Cu3Pt2Ta2O12 (111) surface (Pn-3, no. 201) by r2SCAN+U (remark: may be polar) -> surface energy 1.8 J/m²
Na8Ca (210) surface (I4/mmm, no. 139) by r²SCAN -> surface energy 0.3 J/m²
Bi3GeVMoO12 (021) surface (P2, no. 3) by r²SCAN -> surface energy 0.6 J/m²
In2WO6 (10-11) surface (P321, no. 150) by r²SCAN -> surface energy 1.0 J/m²
PdIr2O6 (112) surface (P4_2/mnm, no. 136) by r²SCAN -> surface energy 1.7 J/m²
ZrCoGa2Al3 (111) surface (Cmmm, no. 65), no spin by r²SCAN -> surface energy 1.4 J/m²
monocalcium aluminate (CaAl2O4) (P2_1/m, no. 11), (010) face by r²SCAN -> surface energy 1.1 J/m²
Co9Ga8Sb2 (12-2) surface (P-1, no. 2) by r²SCAN -> surface energy 1.1 J/m²
RuGaAl (Fdd2), (010) surface by r²SCAN -> surface energy 1.9 J/m²
CsPaO3 (Pm-3m), (100) surface by r2SCAN+rVV10 -> surface energy 0.9 J/m²
BiAlO3 (120) surface (Pmc2_1, no. 26) by r²SCAN -> surface energy 1.1 J/m²
Mg4V2O9 (0001) surface (P-3c1, no. 165) by r²SCAN -> surface energy 1.0 J/m²
KXe34Cl (P-6m2), (0001) surface by r2SCAN+rVV10 -> surface energy 0.1 J/m²
NiRhAl2 (331) surface (Fm-3m, no. 225), no spin by r2SCAN+rVV10 -> surface energy 2.1 J/m²
PbBi25MnThTe7Se11S3 (001) surface (P1, no. 1) by r2SCAN+rVV10 -> surface energy 0.2 J/m²
Ca4LaAsSe4 (I4/m), (310) surface by r2SCAN+rVV10 -> surface energy 0.6 J/m²